First-principles data

We ran PBE+D3(BJ) on hexagonal La₂O₃ (0001) (12.4 Å thin film) and found that its conduction band minimum below the vacuum level is 1.51 eV. Experimentally, La2O3 (P-3m1) has an electron affinity of 1.9 eV.
We ran HSE06@PBE on the (11-20) surface of InAlSb2 (space group P3m1) (4.5 Å film) and found that its conduction band minimum below the vacuum level is 3.50 eV.